At the r²SCAN level, Mg2ZnO3 (P-6m2) shows a cell parameter a of 3.475 angstrom and a lattice parameter c of 12.71 angstrom.